{"formula": "MgCp2 adsorbed on bare Rh(111)", "case": "molecularly adsorbed at 1.01 per nm²", "xc": "r2SCAN+rVV10", "remark": "partly dissociated, with a bond stretched by over 18%; at best metastable, as a reacted form is lower in r2SCAN+rVV10", "shortest Mg-Rh bond length between adsorbate and surface [Å]": 2.61, "shortest C-Rh bond length between adsorbate and surface [Å]": 2.19, "shortest H-Rh bond length between adsorbate and surface [Å]": 1.93, "largest change in magnesium-carbon bond length on adsorption [Å]": 1.842, "largest change in carbon-hydrogen bond length on adsorption [Å]": 0.053, "largest change in C–C bond distance upon adsorption [Å]": 0.038}